a mean-field microkinetic model on rev-vdW-DF2 (worse than guessing on published processes) gives thermal ALD of Rh on Rh(111) using sequential Rh(acac)(cod), O2 and H2 pulses (doses: 10 Pa for 2 s then 100 Pa for 10 s then 100 Pa for 10 s, with 5 s purges, acac: acetylacetonate, cod: 1,5-cyclooctadiene) (remark: this model missed its lab check; the model has no sink for the precursor's carbon, so any that stays limits growth; self-limited growth) a net areal density of Rh atoms added per cycle at 200 °C of 1.7 atoms/nm², a net areal density of Rh atoms added per cycle at 300 °C of 1.7 atoms/nm² and a net areal density of Rh atoms added per cycle at 400 °C of 1.7 atoms/nm².